{"compound": "NaPt3O4", "space_group": "Pm-3n", "method": "r²SCAN", "crystal density [g/cc]": 12.05, "formation energy with respect to competing phases [meV/atom]": -26, "E_coh [eV atom⁻¹]": 4.60, "density of states at the Fermi level [per eV per atom]": 0.13}
{"compound": "FeO(SO₄)", "space_group": "C2/c", "method": "r2SCAN+U", "crystal density [g/cc]": 3.42}
{"compound": "TlThF5", "space_group": "P21/m", "method": "r²SCAN", "crystal density [g/cc]": 7.81, "formation energy with respect to competing phases [meV/atom]": 39, "E_coh [eV atom⁻¹]": 5.50}
{"compound": "Na2BaW2O8", "space_group": "P-3", "method": "r²SCAN", "crystal density [g/cc]": 4.24, "formation energy with respect to competing phases [meV/atom]": 82, "E_coh [eV atom⁻¹]": 5.80}
{"compound": "HfNbSnB", "space_group": "P3̄m1", "method": "GGA-PBE", "crystal density [g/cc]": 9.43, "formation energy with respect to competing phases [meV/atom]": 70, "E_coh [eV atom⁻¹]": 6.21, "density of states at the Fermi level [per eV per atom]": 0.45}
{"compound": "Na3Mn2OsO6", "space_group": "Fddd", "method": "r²SCAN", "crystal density [g/cc]": 5.82, "formation energy with respect to competing phases [meV/atom]": 125, "E_coh [eV atom⁻¹]": 4.62}
{"compound": "D019 MoIr₃", "method": "r²SCAN", "crystal density [g/cc]": 19.42, "formation energy with respect to competing phases [meV/atom]": -68, "E_coh [eV atom⁻¹]": 7.11, "density of states at the Fermi level [per eV per atom]": 0.53}
{"compound": "KLaTc₂O₆", "space_group": "R3̄", "method": "r2SCAN+rVV10", "crystal density [g/cc]": 6.34, "formation energy with respect to competing phases [meV/atom]": -77, "E_coh [eV atom⁻¹]": 5.93}
{"compound": "chalcopyrite AgGaSe2", "space_group": "I-42d", "method": "GGA-PBE", "crystal density [g/cc]": 5.41, "formation energy with respect to competing phases [meV/atom]": -43, "E_coh [eV atom⁻¹]": 3.05, "experiment": "density = 5.84 g/cm³ (chalcopyrite, X-ray), cohesive energy = 3.651 eV per atom (mass spectrometry)"}
{"compound": "NaLaPtSn", "space_group": "F4̄3m", "method": "GGA-PBE", "crystal density [g/cc]": 8.75, "formation energy with respect to competing phases [meV/atom]": 133, "E_coh [eV atom⁻¹]": 4.18}
{"compound": "calcium magnesium nitride", "space_group": "P3̄m1", "method": "r2SCAN+rVV10", "crystal density [g/cc]": 2.99, "formation energy with respect to competing phases [meV/atom]": -56, "E_coh [eV atom⁻¹]": 4.12}
{"compound": "Ag₃MnV₂O₈", "space_group": "C2/m", "method": "r2SCAN+U", "crystal density [g/cc]": 5.63, "formation energy with respect to competing phases [meV/atom]": 8}
{"compound": "Cs₃AcI₆", "space_group": "P2₁/c", "method": "GGA-PBE", "crystal density [g/cc]": 3.85, "formation energy with respect to competing phases [meV/atom]": -17, "E_coh [eV atom⁻¹]": 2.97}
{"compound": "Ca2Ag6Al11", "space_group": "R-3m", "method": "r²SCAN", "crystal density [g/cc]": 4.96, "E_coh [eV atom⁻¹]": 3.38, "density of states at the Fermi level [per eV per atom]": 0.24}
{"compound": "MnO(SeO₃)", "space_group": "P2₁/m", "method": "r2SCAN+rVV10", "crystal density [g/cc]": 4.66, "formation energy with respect to competing phases [meV/atom]": 122, "E_coh [eV atom⁻¹]": 4.26, "experiment": "MnO(SeO3) (α, NiSO4 type, Cmcm): density = 4.175 g/cm³ (X-ray density)"}
{"compound": "RbK₅O₃", "space_group": "P4/nmm", "method": "GGA-PBEsol", "crystal density [g/cc]": 2.83}
{"compound": "VO", "space_group": "Amm2", "method": "r2SCAN+U+rVV10", "crystal density [g/cc]": 5.59, "formation energy with respect to competing phases [meV/atom]": 54, "experiment": "VO (rock-salt, Fm-3m): density = 5.758 g/cm³ (287 K)"}
{"compound": "TlTaS3", "space_group": "Cmc21", "system": "no spin", "method": "r²SCAN", "crystal density [g/cc]": 5.77, "E_coh [eV atom⁻¹]": 4.70}
{"compound": "MoSi₂N₄", "space_group": "P6₃/mmc", "method": "r²SCAN", "crystal density [g/cc]": 4.73, "formation energy with respect to competing phases [meV/atom]": -58, "E_coh [eV atom⁻¹]": 5.97}
{"compound": "LiV₂B₆", "space_group": "P6/mmm", "method": "GGA-PBE", "crystal density [g/cc]": 3.87, "E_coh [eV atom⁻¹]": 6.10, "density of states at the Fermi level [per eV per atom]": 0.26}
{"compound": "Ba₂MnBi₂", "space_group": "Ibam", "method": "r²SCAN", "crystal density [g/cc]": 6.43, "formation energy with respect to competing phases [meV/atom]": -28, "E_coh [eV atom⁻¹]": 3.29}
{"compound": "Y₂CuTiO₆", "space_group": "P2₁/c", "method": "r2SCAN+U", "crystal density [g/cc]": 5.59, "formation energy with respect to competing phases [meV/atom]": 37}
{"compound": "LaCrOSe₂", "space_group": "Pnma", "method": "r²SCAN", "crystal density [g/cc]": 6.21, "formation energy with respect to competing phases [meV/atom]": -36, "E_coh [eV atom⁻¹]": 5.23}
{"compound": "lithium rhenate(VII)", "space_group": "P31c", "method": "r2SCAN+rVV10", "crystal density [g/cc]": 3.24, "formation energy with respect to competing phases [meV/atom]": 57, "E_coh [eV atom⁻¹]": 5.44, "experiment": "LiReO4 (phase not stated): density = 4.61 g/cm³"}
{"compound": "R8 germanium", "space_group": "R3̄", "method": "r²SCAN", "crystal density [g/cc]": 5.78, "formation energy with respect to competing phases [meV/atom]": 177, "E_coh [eV atom⁻¹]": 3.70, "density of states at the Fermi level [per eV per atom]": 0.07, "experiment": "Ge (Fd-3m): cohesive energy = 3.88 eV per atom (sublimation energy); Ge (diamond cubic, Fd-3m): density = 5.323 g/cm³ (293 K)"}
{"compound": "Hf₅Ge₃C", "space_group": "P6₃/mcm", "method": "r²SCAN", "crystal density [g/cc]": 12.20, "formation energy with respect to competing phases [meV/atom]": -21, "E_coh [eV atom⁻¹]": 6.58, "density of states at the Fermi level [per eV per atom]": 0.49}
{"compound": "YZr₂H₇", "space_group": "I4₁md", "method": "r²SCAN", "crystal density [g/cc]": 4.98, "E_coh [eV atom⁻¹]": 3.74, "density of states at the Fermi level [per eV per atom]": 0.094}
{"compound": "SrPt₃Ga₂", "space_group": "P6/mmm", "method": "r²SCAN", "crystal density [g/cc]": 12.24, "E_coh [eV atom⁻¹]": 5.03, "density of states at the Fermi level [per eV per atom]": 0.211}
{"compound": "Co₂VN₃", "space_group": "Cmc2₁", "method": "r²SCAN", "crystal density [g/cc]": 5.43, "formation energy with respect to competing phases [meV/atom]": 104, "E_coh [eV atom⁻¹]": 5.10}
{"compound": "YNb2Ir3", "space_group": "P4/mmm", "method": "r²SCAN", "crystal density [g/cc]": 13.78, "formation energy with respect to competing phases [meV/atom]": 137, "E_coh [eV atom⁻¹]": 6.95, "density of states at the Fermi level [per eV per atom]": 0.88}
{"compound": "Cs₂ZrI₄Cl₂", "space_group": "I4/mmm", "method": "r2SCAN+rVV10", "crystal density [g/cc]": 4.34, "E_coh [eV atom⁻¹]": 3.54}
{"compound": "LuYBr₃", "space_group": "C2/m", "method": "r2SCAN+rVV10", "crystal density [g/cc]": 5.77, "formation energy with respect to competing phases [meV/atom]": 12, "E_coh [eV atom⁻¹]": 4.38}